Calculated properties

Within WC, the (11$\bar{2}$0) facet of CdZnTe$_{2}$ (P3m1) (6.8 Å slab) is found to have a calculated smallest direct gap of 2.074 eV.
The neutral carbon vacancy in Hf$_{2}$ZrCN$_{2}$ (I4/mmm) (supercell of 30 atoms) was studied in DFT-PBE, where its mean outward shift of the defect site's first shell of neighbours equals 0.071 Å and its largest shift of a host atom equals 0.112 Å.
The (110) facet of CsCl-type LiAg (6.7 Å slab) was studied in DFT (LDA), where its calculated band gap equals 0.00 eV.
Within DFT-PBEsol, a neutral iron self-interstitial in NbFeSb (F$\bar{4}$3m) (supercell of 24 atoms) (remark: doubtful: the moment doesn't fit the electron count, so bands are partly filled on this k-mesh) is found to have a net spin moment of the cell of 1.849 μB and a largest spin moment on one atom of 1.689 μB.
Within DFT-PBEsol, TaNb (Cmmm) is found to have a lattice constant a of 3.272 Å, a lattice constant b of 4.647 Å, a lattice constant c of 4.629 Å, a density of 12.92 g/cm³, a mean distance to the nearest neighbour of 2.834 Å and a shortest distance between two atoms of 2.834 Å.
Within DFT-r2SCAN, Cd$_{8}$S$_{7}$Se (Cmmm) is found to have a lattice constant a of 7.767 Å, a lattice constant b of 21.95 Å and a lattice constant c of 3.882 Å.
In$_{2}$GaAl$_{2}$N$_{5}$ (R3m) was studied in HSEsol, where its calculated widest gap near the Fermi level equals 1.807 eV and its calculated gap between filled and empty levels equals 1.807 eV.
Zn substituting for Ga (site 1 of 3) in Ga3AlP3Sb (P3m1) (1 in 12) was studied in DFT-PBEsol (remark: doubtful: the moment doesn't fit the electron count, so bands are partly filled on this k-mesh), where its calculated gap between filled and empty levels equals 0.000 eV.
Within DFT-PBE, GaAlSbBi (P3m1) (+0.75% biaxial strain in the (0001) plane, indexed on the ordered cell) is found to have a calculated gap between filled and empty levels of 0.000 eV.
Within PW91, a sheet of Sn$_{2}$Ge$_{2}$Se$_{5}$O$_{3}$ is found to have a work function of 5.28 eV.
Within DFT (LDA), an aluminum dopant on a germanium site in Sc$_{2}$Ge$_{2}$Te$_{5}$ (P$\bar{3}$m1) (1 of 8 replaced) is found to have a calculated widest gap near the Fermi level of 0.304 eV and a calculated gap between filled and empty levels of 0.000 eV.
Within PET-MAD-S 1.6 (machine-learned potential), AgHF2 (R-3m) is found to have a formation energy of -1.40 eV/atom.
The (110) facet of HfTaC$_{2}$ (P4/mmm) (6.8 Å slab) was studied in BLYP, where its work function equals 2.82 eV.
Within PW91, La3SeS2 (Immm) is found to have a density of states within about 0.4 eV of the Fermi level of 0.584 states/eV per atom.
A sheet of MoVS4 (Pmmn) (1 layer) was studied in PBE+D3(BJ), where its cleavage energy equals 0.59 J/m2.
SiGe$_{3}$O$_{8}$ (C2) was studied in DFT-PBE, where its volume equals 15.6 Å³/atom.